Relaxed structures from a DFT study of the O vacancy at the threading mixed (a+c) dislocation in ZnO (P63mc)

They can include metastable forms and reference structures, such as a clean host or a free molecule. Learned potentials proposed many of the starting structures, and made any amorphous part.

The defect in the dipole's cell (O335Zn336, charge -2), relaxed in r2SCAN:
671
Lattice="19.4025 -19.5811 2.2742 19.1206 19.5811 -3.3933 0 0 10.4225" pbc="T T T"
O 21.903 9.307 -1.964
O 17.12 12.092 -2.005
O 23.56 12.137 -1.989
O 20.356 12.108 -1.927
O 15.639 14.965 -1.95
Zn 28.359 7.502 -1.775
O 18.905 14.917 -1.821
O 22.137 14.937 -1.817
Zn 13.828 10.252 -1.644
Zn 26.734 10.264 -1.614
O 17.637 17.726 -1.613
O 20.856 17.725 -1.606
Zn 15.414 7.335 -1.511
Zn 26.882 4.749 -1.384
Zn 25.156 7.496 -1.432
Zn 17.028 10.199 -1.421
Zn 23.517 10.27 -1.389
Zn 15.482 13.052 -1.448
Zn 25.187 13.071 -1.403
Zn 18.693 7.411 -1.313
Zn 21.948 7.463 -1.285
Zn 20.28 10.231 -1.329
Zn 18.721 13.018 -1.297
Zn 21.963 13.05 -1.282
Zn 23.728 4.694 -1.158
Zn 17.264 15.821 -1.181
Zn 28.886 2.08 -1.057
Zn 20.513 4.663 -1.112
Zn 20.518 15.832 -1.125
Zn 35.707 0.883 -0.986
Zn 32.466 1.182 -0.942
Zn 25.735 1.943 -0.926
Zn 19.25 18.62 -0.895
Zn 19.364 1.897 -0.828
Zn 22.561 1.903 -0.846
O 32.949 4.829 -0.69
Zn 21.366 -0.893 -0.492
Zn 24.6 -0.871 -0.534
O 8.443 1.942 -0.516
O 11.651 1.882 -0.536
Zn 34.573 3.717 -0.453
O 7.205 4.709 -0.283
Zn 13.015 0.561 -0.223
O 31.821 -4.51 -0.097
Zn 26.682 -3.612 -0.141
O 10.541 4.622 -0.124
O 9.021 7.477 -0.071
Zn 3.628 0.923 0.028
Zn 6.835 0.939 0.011
Zn 10.023 0.882 -0.005
O 29.823 4.819 0.005
O 10.695 10.307 0.086
Zn 28.436 -6.35 0.192
Zn 17.05 -3.744 0.15
Zn 5.57 3.737 0.247
O 12.302 7.376 0.178
O 28.25 7.562 0.191
Zn 30.137 -3.605 0.31
Zn 8.822 3.717 0.308
Zn 31.564 4.167 0.368
O 13.954 4.396 0.35
Zn 7.355 6.543 0.444
O 13.88 10.272 0.352
O 26.659 10.313 0.355
Zn 31.667 -6.401 0.52
Zn 12.121 3.572 0.511
O 15.475 7.345 0.488
O 25.115 7.498 0.537
O 15.521 13.093 0.542
O 12.362 -4.718 0.647
O 26.843 4.72 0.585
Zn 10.589 6.465 0.611
Zn 29.922 6.678 0.614
O 17.062 10.221 0.568
O 23.483 10.295 0.584
O 25.124 13.127 0.571
Zn 15.593 -6.57 0.692
O 33.835 -1.772 0.66
O 30.682 -1.614 0.732
O 18.721 7.401 0.674
O 21.948 7.452 0.692
O 20.283 10.247 0.651
O 18.729 13.057 0.687
O 21.936 13.091 0.696
O 10.754 -7.481 0.806
O 17.252 4.539 0.772
O 23.741 4.653 0.817
Zn 12.233 9.266 0.814
Zn 28.332 9.411 0.817
O 17.273 15.883 0.809
Zn 33.381 -3.687 0.907
O 29.017 1.968 0.934
O 20.534 4.621 0.873
Zn 13.824 6.315 0.941
O 20.494 15.889 0.858
Zn 14.064 -3.899 1.045
O 35.709 0.978 0.999
O 32.443 1.154 1.049
Zn 13.832 12.153 0.996
O 22.599 1.847 1.138
O 25.81 1.86 1.06
Zn 28.468 3.84 1.135
Zn 26.769 6.609 1.074
Zn 15.413 9.242 1.083
Zn 25.123 9.364 1.127
O 19.211 18.687 1.086
O 7.597 -7.456 1.188
Zn 12.437 -6.581 1.226
O 9.302 -4.682 1.214
O 16.174 1.708 1.179
O 19.389 1.824 1.158
Zn 17.085 12.09 1.217
Zn 23.566 12.141 1.25
O 27.812 -0.948 1.317
Zn 17.079 6.458 1.254
Zn 23.577 6.545 1.315
Zn 18.663 9.29 1.253
Zn 21.91 9.33 1.272
Zn 20.341 12.106 1.304
Zn 15.588 14.929 1.267
Zn 10.826 -9.333 1.402
O 24.597 -0.951 1.449
Zn 35.455 -0.95 1.402
Zn 15.581 3.616 1.352
Zn 20.347 6.521 1.37
Zn 18.878 14.89 1.404
Zn 22.119 14.916 1.417
O 6.2 -4.625 1.472
O 11.325 -1.945 1.517
O 14.927 -1.391 1.548
O 21.377 -0.964 1.493
Zn 32.301 -0.823 1.469
Zn 18.901 3.718 1.548
Zn 25.36 3.742 1.458
O 34.482 3.795 1.506
O 18.144 -1.028 1.556
Zn 22.16 3.734 1.567
Zn 17.607 17.666 1.614
Zn 20.829 17.687 1.623
Zn 9.259 -6.567 1.706
O 8.156 -1.816 1.657
O 12.97 0.584 1.734
Zn 27.476 0.964 1.696
Zn 10.957 -3.837 1.768
O 23.39 -3.746 1.794
O 26.675 -3.746 1.85
O 4.949 -1.823 1.751
Zn 24.226 0.954 1.837
Zn 30.762 1.832 1.825
Zn 34.133 1.87 1.781
O 20.163 -3.758 1.869
Zn 17.833 0.9 1.921
Zn 21.01 0.942 1.888
O 20.112 -14.893 2.039
O 23.336 -14.879 1.963
O 21.92 -6.539 2.049
O 25.165 -6.518 2.039
O 3.65 0.968 2.011
O 6.862 0.991 1.991
O 10.04 0.957 1.969
O 21.891 -12.11 2.123
O 25.138 -12.09 2.094
O 23.573 -9.313 2.118
O 16.986 -3.882 2.112
Zn 7.826 -3.706 2.09
Zn 14.857 0.627 2.101
O 16.951 -14.849 2.249
O 20.345 -9.339 2.222
O 26.831 -9.299 2.163
O 18.712 -6.585 2.236
O 28.423 -6.506 2.178
Zn 4.627 -3.712 2.231
Zn 29.355 -1.87 2.174
Zn 23.005 -1.842 2.205
Zn 26.233 -1.816 2.152
O 31.373 3.746 2.205
O 5.592 3.786 2.232
Zn 19.814 -18.693 2.341
O 18.683 -12.099 2.294
O 29.99 -3.837 2.264
Zn 19.794 -1.855 2.272
Zn 13.048 -1.451 2.337
Zn 9.821 -0.968 2.344
O 8.862 3.785 2.299
Zn 16.6 -1.97 2.369
Zn 6.575 -0.913 2.429
O 7.376 6.584 2.428
Zn 21.748 -15.878 2.548
O 17.131 -9.318 2.492
O 31.712 -6.398 2.52
Zn 21.799 -4.634 2.538
Zn 25.025 -4.603 2.523
Zn 3.345 -0.93 2.477
O 12.199 3.675 2.516
O 15.507 -12.052 2.622
Zn 33.088 4.643 2.593
O 10.628 6.506 2.6
O 29.857 6.561 2.579
Zn 18.563 -15.913 2.668
Zn 23.529 -13.054 2.687
Zn 23.555 -7.429 2.698
O 15.503 -6.54 2.657
Zn 18.654 -4.684 2.714
Zn 28.262 -4.612 2.728
Zn 11.729 1.741 2.681
Zn 2.044 1.855 2.733
Zn 5.262 1.888 2.705
Zn 8.481 1.878 2.714
Zn 20.319 -13.08 2.781
Zn 21.988 -10.261 2.786
Zn 25.202 -10.231 2.752
Zn 20.367 -7.467 2.807
Zn 26.781 -7.413 2.753
O 12.27 9.282 2.811
O 28.267 9.342 2.783
Zn 28.436 -10.23 2.858
O 13.929 -9.297 2.911
O 13.86 -3.662 2.905
O 33.417 -3.616 2.912
Zn 7.223 4.68 2.941
O 13.875 6.321 2.945
Zn 17.149 -13.058 3.028
Zn 18.788 -10.26 2.972
Zn 30.035 -7.37 2.959
O 26.704 6.535 3.044
O 13.859 12.185 2.996
O 12.317 -12.036 3.113
Zn 17.183 -7.456 3.099
O 28.37 3.719 3.108
Zn 10.526 4.581 3.087
Zn 8.999 7.474 3.147
O 15.445 9.24 3.079
O 25.085 9.328 3.097
O 12.342 -6.497 3.195
Zn 15.519 -4.649 3.203
Zn 31.637 -4.492 3.158
O 17.112 6.426 3.244
O 18.679 9.277 3.237
O 21.901 9.307 3.248
O 17.105 12.106 3.208
O 23.557 12.137 3.223
Zn 15.612 -10.223 3.32
Zn 30.032 4.747 3.274
O 23.541 6.492 3.289
Zn 10.651 10.325 3.297
O 20.35 12.111 3.285
O 15.603 14.993 3.266
O 10.737 -9.267 3.371
O 35.418 -0.87 3.382
O 32.31 -0.675 3.436
O 15.644 3.539 3.359
O 25.291 3.667 3.43
O 20.344 6.479 3.35
Zn 12.237 7.371 3.387
Zn 28.359 7.508 3.441
O 18.892 14.923 3.392
O 22.132 14.938 3.395
Zn 14.02 -12.938 3.477
O 18.909 3.653 3.538
O 22.126 3.664 3.548
Zn 13.84 4.398 3.531
Zn 14.017 -7.453 3.561
Zn 13.818 10.274 3.57
Zn 26.732 10.266 3.599
O 17.623 17.731 3.6
O 20.849 17.726 3.606
O 9.169 -6.493 3.675
O 10.813 -3.702 3.732
O 27.345 0.91 3.69
O 30.591 1.353 3.708
Zn 15.411 7.344 3.701
Zn 12.416 -10.193 3.77
Zn 33.763 -1.869 3.848
O 24.137 0.865 3.818
O 34.17 2.041 3.759
Zn 26.884 4.751 3.828
Zn 25.156 7.495 3.779
Zn 17.024 10.208 3.791
Zn 23.516 10.27 3.822
Zn 15.467 13.072 3.763
Zn 25.185 13.071 3.809
Zn 12.526 -4.662 3.897
O 17.786 0.826 3.898
O 20.954 0.863 3.868
Zn 18.692 7.415 3.899
Zn 21.95 7.461 3.926
Zn 20.279 10.233 3.883
Zn 18.715 13.022 3.916
Zn 21.96 13.05 3.93
Zn 17.21 4.596 3.981
Zn 17.248 15.826 4.035
Zn 10.849 -7.433 4.052
O 7.735 -3.627 4.062
O 26.111 -1.921 4.134
O 29.253 -1.876 4.127
O 14.776 0.573 4.061
Zn 20.513 4.663 4.099
Zn 23.733 4.688 4.052
Zn 20.511 15.832 4.086
O 4.571 -3.648 4.208
O 22.924 -1.924 4.185
Zn 35.716 0.888 4.227
Zn 32.527 1.171 4.238
Zn 28.85 2.091 4.151
O 19.826 -18.636 4.325
O 16.595 -2.101 4.347
O 19.728 -1.936 4.251
O 12.96 -1.319 4.3
O 9.728 -0.877 4.331
Zn 25.744 1.918 4.258
Zn 19.243 18.621 4.316
Zn 7.634 -7.439 4.435
O 6.503 -0.839 4.41
Zn 30.586 -0.534 4.42
Zn 16.156 1.85 4.389
Zn 19.359 1.899 4.383
Zn 22.556 1.902 4.366
O 21.753 -15.829 4.529
Zn 9.333 -4.708 4.462
O 21.729 -4.688 4.515
O 24.981 -4.653 4.507
O 3.293 -0.866 4.458
O 32.889 4.744 4.536
O 18.541 -15.849 4.644
Zn 27.656 -0.812 4.625
O 23.529 -13.015 4.666
O 25.209 -10.207 4.735
O 23.531 -7.441 4.677
O 26.806 -7.398 4.744
O 18.551 -4.753 4.682
Zn 6.194 -4.643 4.713
O 28.288 -4.581 4.718
Zn 21.336 -0.891 4.72
Zn 24.53 -0.887 4.677
O 2.001 1.914 4.712
O 5.22 1.945 4.686
O 8.442 1.945 4.695
O 11.649 1.885 4.675
O 20.293 -13.043 4.757
O 21.961 -10.245 4.761
O 28.464 -10.207 4.849
O 20.302 -7.486 4.778
Zn 11.246 -2.066 4.758
Zn 14.895 -1.303 4.777
Zn 18.118 -0.915 4.779
Zn 34.564 3.695 4.776
O 18.727 -10.26 4.943
Zn 8.12 -1.866 4.888
O 7.205 4.714 4.929
O 17.083 -13.035 4.997
O 30.075 -7.354 4.964
Zn 23.349 -3.677 5.025
Zn 4.92 -1.858 4.982
Zn 13.012 0.563 4.988
Zn 18.233 -17.753 5.086
O 17.082 -7.504 5.067
Zn 20.154 -3.677 5.102
Zn 26.583 -3.632 5.08
O 10.54 4.627 5.088
O 9.021 7.489 5.141
Zn 23.375 -14.91 5.196
O 15.355 -4.761 5.159
O 31.683 -4.407 5.169
Zn 3.63 0.924 5.24
Zn 6.835 0.94 5.222
Zn 10.022 0.884 5.207
O 29.884 4.776 5.231
Zn 20.171 -14.937 5.277
Zn 25.148 -12.09 5.326
O 15.516 -10.27 5.286
Zn 21.923 -6.489 5.286
Zn 25.146 -6.468 5.267
Zn 29.865 -3.504 5.307
O 10.693 10.335 5.295
O 13.895 -13.051 5.438
Zn 21.926 -12.118 5.361
Zn 23.582 -9.29 5.353
Zn 26.818 -9.267 5.398
Zn 28.387 -6.419 5.44
Zn 17.043 -3.743 5.363
O 12.3 7.388 5.39
O 28.271 7.544 5.406
Zn 17.028 -14.934 5.485
Zn 18.743 -12.127 5.536
Zn 20.379 -9.322 5.463
O 13.906 -7.51 5.525
Zn 18.745 -6.534 5.482
Zn 5.57 3.74 5.459
Zn 8.822 3.72 5.519
Zn 31.566 3.937 5.637
O 13.952 4.401 5.562
O 13.866 10.304 5.563
O 26.666 10.306 5.567
O 12.327 -10.255 5.735
Zn 17.191 -9.339 5.739
Zn 31.621 -6.344 5.724
Zn 12.12 3.576 5.723
Zn 7.357 6.548 5.656
O 15.47 7.357 5.699
O 25.118 7.501 5.747
O 33.784 -1.719 5.848
O 26.849 4.729 5.793
Zn 10.588 6.471 5.822
Zn 29.944 6.638 5.827
O 17.057 10.229 5.778
O 23.483 10.295 5.795
O 15.509 13.109 5.75
O 25.126 13.124 5.782
Zn 15.584 -12.128 5.88
Zn 15.589 -6.568 5.903
O 12.363 -4.715 5.859
O 18.718 7.405 5.885
O 21.945 7.455 5.902
O 20.28 10.25 5.862
O 18.722 13.059 5.898
O 21.934 13.091 5.907
O 10.754 -7.48 6.017
O 17.249 4.543 5.983
O 23.733 4.662 6.025
Zn 12.229 9.28 6.024
Zn 28.338 9.396 6.025
O 17.263 15.885 6.022
Zn 33.335 -3.649 6.096
O 28.945 1.99 6.116
O 20.53 4.624 6.084
O 20.49 15.889 6.069
Zn 14.016 -9.347 6.157
O 35.715 0.999 6.214
O 32.535 1.345 6.198
O 25.769 1.881 6.239
Zn 13.822 6.322 6.151
Zn 13.802 12.199 6.192
Zn 14.062 -3.89 6.26
O 22.583 1.851 6.348
Zn 26.773 6.615 6.287
Zn 15.401 9.26 6.289
Zn 25.123 9.366 6.339
O 19.21 18.687 6.296
Zn 12.429 -12.098 6.352
O 7.595 -7.455 6.4
Zn 12.437 -6.578 6.438
O 9.3 -4.681 6.426
O 30.562 -0.548 6.35
O 16.171 1.709 6.39
O 19.382 1.825 6.369
Zn 28.481 3.861 6.354
Zn 17.071 12.1 6.427
Zn 17.074 6.465 6.463
Zn 23.576 6.552 6.525
Zn 18.657 9.295 6.463
Zn 21.908 9.333 6.483
Zn 20.335 12.109 6.515
Zn 23.565 12.142 6.461
Zn 15.561 14.946 6.473
Zn 10.828 -9.332 6.616
O 27.64 -0.864 6.567
Zn 35.446 -0.933 6.601
Zn 15.579 3.618 6.564
Zn 20.344 6.524 6.58
Zn 18.87 14.892 6.614
Zn 22.116 14.917 6.627
O 6.198 -4.625 6.684
O 11.323 -1.945 6.729
O 21.357 -0.965 6.705
O 24.55 -0.946 6.66
Zn 25.356 3.759 6.663
O 34.509 3.848 6.734
O 14.92 -1.398 6.758
O 18.133 -1.029 6.768
Zn 32.433 -0.671 6.766
Zn 18.898 3.72 6.759
Zn 22.157 3.738 6.779
Zn 17.604 17.669 6.824
Zn 20.827 17.687 6.834
Zn 9.258 -6.566 6.918
O 8.154 -1.816 6.869
O 12.969 0.584 6.946
Zn 10.955 -3.836 6.979
O 23.381 -3.746 7.011
O 4.946 -1.823 6.963
Zn 27.42 1.053 6.975
Zn 30.662 1.484 6.979
Zn 34.176 1.935 7.045
O 18.195 -17.678 7.065
O 20.156 -3.762 7.082
O 26.65 -3.715 7.077
Zn 17.828 0.899 7.134
Zn 21.001 0.943 7.102
Zn 24.212 0.962 7.05
O 23.337 -14.875 7.175
O 25.166 -6.513 7.25
O 3.651 0.968 7.222
O 6.861 0.991 7.203
O 10.039 0.957 7.18
O 20.109 -14.893 7.251
O 21.89 -12.11 7.335
O 25.142 -12.079 7.309
O 23.575 -9.312 7.331
O 21.918 -6.543 7.262
O 16.982 -3.886 7.325
Zn 7.824 -3.706 7.301
O 29.957 -3.484 7.326
Zn 14.855 0.625 7.311
O 20.341 -9.345 7.434
O 26.841 -9.265 7.385
O 18.706 -6.593 7.449
O 28.443 -6.404 7.432
Zn 4.624 -3.712 7.443
Zn 22.976 -1.845 7.427
Zn 26.161 -1.814 7.418
O 5.594 3.787 7.444
O 16.931 -14.862 7.453
O 18.673 -12.107 7.505
Zn 19.779 -1.859 7.487
Zn 29.283 -1.532 7.476
O 31.379 3.692 7.494
O 8.862 3.785 7.51
Zn 19.82 -18.693 7.553
Zn 16.592 -1.974 7.583
Zn 13.043 -1.448 7.551
Zn 9.818 -0.968 7.555
Zn 6.572 -0.913 7.64
O 7.377 6.588 7.639
O 17.119 -9.334 7.705
O 31.677 -6.311 7.722
Zn 25.021 -4.605 7.739
Zn 3.342 -0.93 7.688
O 12.198 3.674 7.727
Zn 21.747 -15.875 7.759
O 15.479 -12.086 7.843
Zn 21.792 -4.64 7.75
Zn 33.051 4.662 7.781
O 10.626 6.506 7.81
O 29.857 6.552 7.794
Zn 18.556 -15.91 7.876
Zn 23.531 -13.048 7.898
Zn 23.558 -7.428 7.91
O 15.501 -6.548 7.868
Zn 18.648 -4.692 7.926
Zn 28.338 -4.464 7.895
Zn 11.727 1.741 7.892
Zn 2.047 1.857 7.944
Zn 5.262 1.89 7.916
Zn 8.48 1.879 7.925
Zn 20.315 -13.079 7.992
Zn 21.989 -10.26 7.998
Zn 25.212 -10.216 7.964
Zn 20.364 -7.472 8.018
Zn 26.803 -7.368 7.966
O 12.27 9.277 8.02
O 28.267 9.338 7.992
Zn 28.44 -10.218 8.07
O 13.925 -9.306 8.123
O 13.861 -3.667 8.122
O 33.408 -3.581 8.094
Zn 17.139 -13.071 8.238
Zn 18.783 -10.268 8.183
Zn 30.038 -7.345 8.174
Zn 7.224 4.684 8.152
O 13.875 6.317 8.155
O 13.894 12.149 8.19
O 12.315 -12.046 8.316
Zn 17.177 -7.47 8.309
Zn 31.583 -4.38 8.291
O 28.355 3.71 8.324
Zn 10.525 4.582 8.297
O 26.701 6.534 8.256
O 15.455 9.226 8.284
O 25.086 9.328 8.308
O 12.342 -6.502 8.406
Zn 15.516 -4.659 8.415
Zn 8.999 7.48 8.358
O 18.684 9.272 8.447
Zn 15.598 -10.251 8.529
Zn 30.026 4.716 8.455
O 17.115 6.421 8.453
O 23.539 6.496 8.5
Zn 10.653 10.325 8.512
O 10.741 -9.274 8.583
O 35.419 -0.868 8.579
O 15.644 3.537 8.571
O 25.28 3.678 8.637
O 20.345 6.478 8.561
Zn 12.237 7.367 8.597
Zn 13.984 -13.011 8.676
O 32.335 -0.668 8.718
O 18.91 3.65 8.749
Zn 13.84 4.395 8.742
Zn 14.015 -7.462 8.773
O 22.125 3.665 8.761
O 9.17 -6.496 8.886
O 10.812 -3.703 8.943
O 30.594 1.318 8.947
Zn 12.416 -10.211 8.984
O 24.146 0.872 9.033
O 27.328 0.967 8.951
O 34.141 2.038 9.027
Zn 12.523 -4.667 9.107
Zn 33.776 -1.874 9.098
O 17.792 0.825 9.111
O 20.961 0.861 9.082
Zn 17.211 4.592 9.192
Zn 10.849 -7.439 9.263
O 7.735 -3.629 9.274
O 14.778 0.571 9.271
O 4.571 -3.65 9.42
O 22.978 -1.906 9.407
O 26.232 -1.865 9.4
Zn 30.438 -0.712 9.42
O 19.83 -18.635 9.536
O 19.749 -1.931 9.466
O 12.963 -1.322 9.514
O 9.73 -0.879 9.542
Zn 7.636 -7.444 9.645
O 16.603 -2.099 9.56
O 6.503 -0.841 9.621
Zn 16.159 1.847 9.6
O 21.759 -15.827 9.739
Zn 9.333 -4.71 9.673
O 21.758 -4.674 9.727
O 25.05 -4.62 9.726
O 3.292 -0.868 9.669
Zn 27.927 -0.862 9.677
O 18.551 -15.84 9.853
O 23.537 -13.008 9.877
O 25.223 -10.188 9.946
O 23.554 -7.422 9.889
O 18.565 -4.748 9.893
Zn 6.194 -4.645 9.924
O 28.483 -4.445 9.92
O 1.997 1.912 9.924
O 5.218 1.942 9.897
O 20.301 -13.036 9.967
O 21.972 -10.235 9.973
O 20.315 -7.476 9.988
O 26.845 -7.35 9.955
Zn 11.248 -2.068 9.969
Zn 14.901 -1.303 9.991
Zn 18.131 -0.917 9.99
O 28.467 -10.201 10.058
Zn 8.121 -1.867 10.099
O 17.097 -13.013 10.205
O 18.737 -10.248 10.152
O 30.096 -7.356 10.172
Zn 23.388 -3.671 10.232
Zn 4.92 -1.86 10.193
Zn 18.245 -17.743 10.298
O 17.09 -7.499 10.276
Zn 20.171 -3.676 10.313
Zn 23.38 -14.904 10.406
O 15.363 -4.763 10.371
Zn 20.181 -14.93 10.488
Zn 25.155 -12.075 10.534
O 15.521 -10.259 10.495
Zn 21.937 -6.48 10.497
Zn 25.168 -6.446 10.482
O 13.896 -13.03 10.64
Zn 21.934 -12.109 10.571
Zn 23.592 -9.276 10.563
Zn 26.834 -9.233 10.6
Zn 17.056 -14.905 10.705
Zn 18.756 -12.114 10.748
Zn 20.388 -9.313 10.674
O 13.909 -7.509 10.737
Zn 18.752 -6.53 10.692
O 12.327 -10.256 10.95
Zn 17.196 -9.334 10.947
Zn 15.583 -12.121 11.078
Zn 14.017 -9.348 11.367
Zn 12.425 -12.102 11.566
O 18.186 -17.677 12.277
